Simulation summary

r2SCAN+rVV10//rev-vdW-DF2 predicts that N(CH<sub>3</sub>)<sub>3</sub>* + O* → CH<sub>3</sub>N(CH<sub>2</sub>)CH<sub>3</sub>* + OH* on W(110) (remark: not checked against measurements) has a reaction energy (each species adsorbed separately) of 0.35 eV.
HSE06 on r2SCAN geometries gives a single Sn impurity in carbon-doped silicon oxide (SiCOH) with 25% CH<sub>2</sub> bridging (charge 0, mean over cells) (remark: not checked against measurements; the glass is a bond-switching model) a barrier to migrate 10 Å from its lowest site of 2.40 eV.
ωB97X-D3(BJ) predicts that the gas-phase ligand exchange Pt(MeCp)(CH3)3 + AlI3 → Pt(MeCp)(CH3)2I + Al(CH3)I2 has an activation entropy at 298 K and 1 bar (from separated reactants, singlet path) of -208.1 J/(mol K) and a zero-point contribution to the activation enthalpy (from separated reactants, singlet path) of 0.9 kJ/mol.
r2SCAN + Boltzmann transport with a constant relaxation time predicts that KAu<sub>5</sub> (No. 191) (r2SCAN structure) (remark: this method missed its lab check on Hall coefficients for a constant mean free path) has an ordinary weak-field Hall coefficient at 295 K (negative if electron-like) (field along a) of -0.671 ×10⁻¹⁰ m³/C, an ordinary weak-field Hall coefficient at 295 K (negative if electron-like) (field along c) of -3.28 ×10⁻¹⁰ m³/C and an ordinary weak-field Hall coefficient at 295 K (negative if electron-like) (averaged over directions) of -1.54 ×10⁻¹⁰ m³/C.
GGA-PBEsol gives randomly distributed C interstitials in ruthenium aluminide (No. 221) (11.8 per 100 lattice sites) a density of states at the Fermi level of 0.33 states/(eV atom).
LAK predicts that fluorite-type platinum dialuminide (No. 225) (remark: not checked against measurements) has a product ρλ of resistivity and mean free path (constant mean free path) of 8.18 ×10⁻¹⁶ Ω m².
r2SCAN+rVV10 gives monoclinic Hf<sub>0.25</sub>Zr<sub>0.75</sub>O<sub>2</sub> (P21/c) missing 6.25% of its O atoms, with the resulting vacancies uncompensated (stress-free, one quasi-random Zr24Hf8O60 cell) (remark: not checked against measurements) a shortest edge of the pseudocubic cell of 5.102 Å, a middle edge of the pseudocubic cell of 5.222 Å and a longest edge of the pseudocubic cell of 5.250 Å.
r2SCAN-D4//ωB97X-D3(BJ) predicts that the gas-phase dissociative electron attachment e⁻ + CuCp(OH) → Cu(OH) + Cp⁻ (remark: not checked against measurements; the double hybrid and the other functionals disagree) has a thermochemical threshold energy at 0 K of 0.80 eV.
ωB97M-V//ωB97X-D3(BJ) gives SH⁺ formation by elimination of neutral SiH<sub>2</sub> from gas-phase SiH<sub>2</sub>(SH)⁺ (remark: not checked against measurements) a dissociation energy at 0 K of 5.94 eV.
r2SCAN with semicore states gives an O atom (bonded to 2 In and 1 Zn at 1.94 to 2.07 Å) in amorphous In-Ga-Zn oxide (In:Ga:Zn = 10:1:1) (defect-free, quenched sample 3) (remark: such values missed their lab check; a learned potential made the glass; the sign means little, as η is near 1) a quadrupole coupling C_Q of ¹⁷O of 3.60 MHz.
ωB97M-V/SMD//B3LYP-D4 with 12 explicit outer waters predicts that the aqueous equilibrium [Cu(H2O)6]²⁺ + C3H3N2⁻ ⇌ [Cu(C3H4N2)(OH)(H2O)3]⁺ + 2 H2O (ligand, in any protonation state: imidazole) (remark: this method missed its lab check; the method's mean absolute error on like measurements is 1.8 log units) has a log10 of the binding constant at 25 °C of 14.9 and a standard Gibbs energy of reaction at 25 °C of -85.3 kJ/mol.
scalar-relativistic PBE0 gives a pair of neutral Br and W atoms in vacuum (lowest electronic state found, relative to the separate atoms) (remark: not checked against measurements) an interaction energy (0.35 Å apart) of 8838.7 eV, an interaction energy (0.4 Å apart) of 6036.1 eV, an interaction energy (0.45 Å apart) of 4256.4 eV, an interaction energy (0.5 Å apart) of 3053.1 eV, an interaction energy (0.6 Å apart) of 1596.3 eV and an interaction energy (0.7 Å apart) of 890.5 eV.